HSE06+D3 predicts that monoclinic Nb2WO6(SeO3)2 [C2, No. 5] has a net spin moment of 0.00 μ_B/atom.
DFT-PBE predicts that CaAuAl [Pnma] has a net spin moment of 0.00 μ_B/atom.